Computed values

r2SCAN + transition-state theory with a kT/h prefactor gives a vacant N site near the interface of Si3N4 on both polar faces of GaN (3.4 Å into the amorphous Si3N4 from interface 1, the Ga face, (0001), of GaN against Si3N4, total charge +2, reaction: H in the N vacancy → the vacancy + H on a nearby anion) (remark: one path at one site in one model; the reactants have a lower arrangement; not checked against measurements) an order of magnitude, log10(k/s⁻¹), of the forward rate with zero-point vibrational energy correction at 125 °C of -5.2 and an order of magnitude, log10(k/s⁻¹), of the forward rate with zero-point vibrational energy correction at 400 °C of 2.4.
r2SCAN + transition-state theory with a kT/h prefactor predicts that a near-interface Si dangling bond with three Si neighbours in HfO2/SiO2/Si(001) (0.6 Å into the Si from interface 4, the lower (001) face of Si against SiO2, total charge 0, reaction: Si• + H2O → Si-OH + H) (remark: one path at one site in one model; the released atom ends up bonded, not free; not checked against measurements) has an order of magnitude, log10(k/s⁻¹), of the forward rate with zero-point vibrational energy correction at 125 °C of 1.5, an order of magnitude, log10(k/s⁻¹), of the forward rate with zero-point vibrational energy correction at 400 °C of 6.4, a zero-point-corrected log10 of the reverse reaction rate in s⁻¹ at 125 °C of 2.7 and a zero-point-corrected log10 of the reverse reaction rate in s⁻¹ at 400 °C of 7.1.
HSE06 + transition-state theory with a kT/h prefactor predicts that a Si dangling bond (backed by two Si and one Ge) near the interface of nitrided SiO2 on Si0.75Ge0.25(110) strained to Si (0.6 Å into the Si0.75Ge0.25 from interface 1, total charge 0, reaction: Si• + H2 → Si-H + H) (remark: one path at one site in one model; the released atom ends up bonded, not free; an end point may not be fully relaxed; more than one step, with one saddle converged; this method missed its lab check) has an order of magnitude, log10(k/s⁻¹), of the forward rate with zero-point vibrational energy correction at 125 °C of 2.6 and an order of magnitude, log10(k/s⁻¹), of the forward rate with zero-point vibrational energy correction at 400 °C of 7.0.
r2SCAN + transition-state theory with a kT/h prefactor predicts that a near-interface O vacancy in SiO2/4H-SiC(11-20) (0.0 Å into the amorphous SiO2 from interface 1, total charge 0, reaction: Si-Si + H2 → Si-H + H-Si) (remark: one path at one site in one model; may include a change elsewhere in the stack; the reactants have a lower arrangement; not checked against measurements) has an order of magnitude, log10(k/s⁻¹), of the forward rate with zero-point vibrational energy correction at 125 °C of -10.0 and an order of magnitude, log10(k/s⁻¹), of the forward rate with zero-point vibrational energy correction at 400 °C of -0.4.
HISS + transition-state theory with a kT/h prefactor gives a Si dangling bond (backed by two Si and one Ge, a centre of the Pb family) near the interface of SiO2 on fully strained Si0.5Ge0.5(001) (a∥ = a_Si) (0.9 Å into the Si0.5Ge0.5 from interface 1, total charge +1, reaction: Si-H + H in a bond of the channel → bare Si + H2) (remark: one path at one site in one model; the same calculation in HSE06 missed its lab check) an order of magnitude, log10(k/s⁻¹), of the forward rate with zero-point vibrational energy correction at 125 °C of -6.4, an order of magnitude, log10(k/s⁻¹), of the forward rate with zero-point vibrational energy correction at 400 °C of 1.7, a zero-point-corrected log10 of the reverse reaction rate in s⁻¹ at 125 °C of 2.5 and a zero-point-corrected log10 of the reverse reaction rate in s⁻¹ at 400 °C of 7.0.
r2SCAN + transition-state theory with a kT/h prefactor gives a Si dangling bond (backed by three Si, a centre of the Pb family) near the interface of Si(110)/SiO2 interface (0.9 Å into the Si from interface 1, total charge 0, reaction: Si• + H2 → Si-H + H) (remark: one path at one site in one model; the released atom ends up bonded, not free; the same calculation in HSE06 missed its lab check) an order of magnitude, log10(k/s⁻¹), of the forward rate with zero-point vibrational energy correction at 125 °C of 2.0, an order of magnitude, log10(k/s⁻¹), of the forward rate with zero-point vibrational energy correction at 400 °C of 6.7, a zero-point-corrected log10 of the reverse reaction rate in s⁻¹ at 125 °C of 3.8 and a zero-point-corrected log10 of the reverse reaction rate in s⁻¹ at 400 °C of 7.8.
r2SCAN + transition-state theory with a kT/h prefactor predicts that O-vacancy defect near the interface of an amorphous ZrO2 film on amorphous SiO2 (5.6 Å into the amorphous ZrO2 from interface 1, total charge +1, reaction: H in the O vacancy → the vacancy + H on a nearby anion) (remark: one path at one site in one model; not checked against measurements) has an order of magnitude, log10(k/s⁻¹), of the forward rate with zero-point vibrational energy correction at 125 °C of -19.5 and an order of magnitude, log10(k/s⁻¹), of the forward rate with zero-point vibrational energy correction at 400 °C of -6.1.
r2SCAN+rVV10 + transition-state theory with a kT/h prefactor predicts that normal Al-O bond near the interface of a-HfO2 on a-Al2O3 (1.3 Å into the amorphous Al2O3 from interface 1, total charge 0, reaction: Al-O + H2 → Al-H + H-O) (remark: one path at one site in one model; the bonds that change differ from those named; not checked against measurements) has an order of magnitude, log10(k/s⁻¹), of the forward rate with zero-point vibrational energy correction at 125 °C of -3.7, an order of magnitude, log10(k/s⁻¹), of the forward rate with zero-point vibrational energy correction at 400 °C of 3.3, a zero-point-corrected log10 of the reverse reaction rate in s⁻¹ at 125 °C of 9.8 and a zero-point-corrected log10 of the reverse reaction rate in s⁻¹ at 400 °C of 11.3.